Simulation summary

We ran r2SCAN meta-GGA on Ge-II and found that its total magnetic moment per atom is 0.0 μ_B/atom.
When LaRuGe (I4/mmm) is calculated with r2SCAN meta-GGA, the total magnetic moment per atom is 0.0 μ_B/atom.
We ran r2SCAN meta-GGA on a neutral Si vacancy in MgSiB2 (P42/mmc) and found that its change in total cell magnetization due to one vacancy is 0.00 Bohr magnetons.
We ran r2SCAN meta-GGA on the (001) surface of BaLaPd4GeSi3 (P4/mmm) and found that its surface energy σ is 0.8 J/m2.
We ran HSE06 hybrid DFT on Sr₆PbZr(BO₃)₆ (R3̄) and found that its theoretical E_g is 5.1 eV.
We ran r2SCAN meta-GGA on Zr₄Pb₃C₂ (P6̄m2) and found that its modulus of rigidity is 58 GPa and its E is 143 GPa.
We ran r2SCAN meta-GGA on La₄Si₃O₁₂ (I4̄3d) and found that its formation energy is -3.5 eV/atom.
We ran r2SCAN meta-GGA on Y₂Ir₁₂Si₇ (P6̄) and found that its total magnetic moment per atom is 0.0 μ_B/atom.
When Sc₆FePd₂ (P6̄2m) is calculated with r2SCAN meta-GGA, the V/N is 20 Å^3/atom.
When Mn₂AlSi (I4/mmm) is calculated with r2SCAN meta-GGA, the V/N is 13 Å^3/atom.
When AgCuReCl6 (P21) is calculated with r²SCAN+rVV10, the bulk elastic modulus is 30 GPa.
When CuPtO2 (Pmna) is calculated with r2SCAN meta-GGA, the bulk elastic modulus is 183 GPa.